At the rev-vdW-DF2 level, adsorbed WCl5 on clean TiN(100) (intact molecule, surface coverage 0.86 nm^-2) shows a shortest bond from adsorbate W to surface N of 2.13 Å.